First-principles data

InGa2N3 (space group P63mc), uniaxially strained by +3% along [11-20] by GFN1-xTB (tight binding) => strain energy 4.501 meV/atom, applied uniaxial stress (σ > 0 for tension) 3.366 GPa
zinc-blende ZnSe (space group F-43m), -1.5% biaxial strain in the (110) plane by GGA-PBE => strain energy 3.749 meV/atom, mean in-plane stress σ∥ (positive = tensile) -1.696 GPa
BaSnO2 (space group P4mm), biaxially strained by -2.25% in the (001) plane by PET-OMAD-S (machine-learned potential) => strain energy 7.183 meV/atom, mean in-plane stress σ∥ (positive = tensile) -1.424 GPa
ordered Cd0.5Zn0.5SiO3 (space group R3), +3% [1-100] uniaxial strain, lateral dimensions fixed by GGA-PBEsol => strain energy 9.654 meV/atom, applied uniaxial stress (σ > 0 for tension) 10.24 GPa